According to SevenNet-0 (machine-learned potential), Mo5CrN6 (C2/m) has a Hill shear modulus of 118.7 GPa and an E_Hill of 317.7 GPa.
According to r2SCAN+rVV10, SnGeSi2O8 (C2) (+0.8% uniaxial strain along [100]) has a theoretical direct band gap of 3.986 eV.
According to PBE, ZnGePSb (Pmm2) (on the lattice of ZnSiPSb) has a nearest-neighbor distance averaged over all atoms of 2.422 Å and a ⟨d⟩ from the Ge site to its 4 NNs of 2.508 Å.
According to PBEsol, NiW (P4/mmm) has an atomic volume of 13.0 Å³ per atom.
At the PBEsol level, beta-Ga2O3 (C2/m) (+2% biaxial strain in the (100) plane) shows a theoretical Eg of 2.09 eV. In experiments on unstrained Ga2O3 (C2/m), the band gap is 4.8 eV (approximate).
According to PBEsol, a 2D sheet of ordered Sn0.5Ge0.5O2 (-0.8% uniaxial strain along a shortest lattice vector) has an a of 3.007 Å, a unit-cell edge length b of 5.271 Å, a nearest-neighbor distance averaged over all atoms of 1.962 Å, a vertical height h between the lowest and highest atoms of 2.008 Å, a shortest Sn nearest-neighbour distance of 2.060 Å and a first-shell Sn bond distance (max.) of 2.092 Å.
At the PBE level, LiBa6Sc (P-6m2) shows a DOS near EF (about ±0.2 eV) of 2.000 states/eV per atom.
At the PET-OMat-S (machine-learned potential) level, Ti4Ir7Ge6 (Im-3m) (remark: without LO-TO splitting) shows a highest optical phonon frequency at Γ of 285 1/cm.
According to PBE, ScNbGa2 (Pmm2) (remark: doubtful: it includes the strain energy of another functional's geometry) has a heat of formation of -0.24 eV/atom.
At the PBEsol level, GeSc2Se2Te2 (I-4m2) (+1.6% biaxial strain in the (001) plane) shows an atomic volume of 26.2 Å³ per atom.
At the PBEsol level, Pd2NiPtGe4 (Pm) (-1.6% biaxial strain in the (001) plane) shows a first-shell Pt bond distance (max.) of 2.960 Å and a perpendicular strain ε⊥ along the (001) normal of 1.969 %.
At the PBEsol level, V2TaMoP4 (P-6m2) (-3% biaxial strain in the (0001) plane) shows a DOS near EF (about ±0.4 eV) of 0.384 states/eV per atom.
According to rev-vdW-DF2, MoSn2S6 (R-3) (remark: doubtful: the reference from which the result counts may be unsound) has a heat of formation of -0.54 eV/atom.
At the MACE-MPA-0 (machine-learned potential) level, Al (Fm-3m) shows a B0 of 82 GPa. Experiment gives Al (Fm-3m) a bulk modulus of 70 GPa (approximate).
At the rSCAN level, a 2D sheet of Hf2TeSeS2 (+0.5% biaxial strain in its plane) shows a theoretical Eg of 0.97 eV.
At the PBE level, Ta3CoPt2Al3 (P-62c) shows a largest atomic spin magnetic moment of 0.000 μB.
According to r2SCAN, Mg3Al2N4 (C2/c) (+2.4% uniaxial strain along [100], other dimensions held) has a nearest-neighbor distance averaged over all atoms of 1.978 Å, a shortest Mg nearest-neighbour distance of 2.142 Å and a first-shell Mg bond distance (max.) of 2.727 Å.
At the PBE level, zinc blende AlP shows an atomic volume of 20.9 Å³ per atom.
At the PBEsol level, eta-Cu2In (P63/mmc) shows an atomic volume of 14.8 Å³ per atom.
According to PET-MAD-S 1.6+D3(BJ) (machine-learned potential), KLuS2 (R-3m) has a Hill shear modulus of 34.23 GPa, an E_Hill of 84.00 GPa, a C11 of 106.6 GPa, a C12 of 25.67 GPa, a C13 of 28.52 GPa and a C33 of 84.62 GPa.
At the PET-OMat-S (machine-learned potential) level, CoRhAl2 (P4/mmm) shows a B0 of 179 GPa.
According to SevenNet-l3i5+D3(BJ) (machine-learned potential), ZnSnO2 (P4/nmm) has an atomic volume of 15.0 Å³ per atom.
According to PBE+D3(BJ), Hf3V2Se8Te2 (P3m1) (-0.75% uniaxial strain along [1-100]) has an atomic volume of 22.7 Å³ per atom.
According to PET-OMat-S (machine-learned potential), AlInB2Sb4 (P-4m2) has an atomic volume of 25.3 Å³ per atom.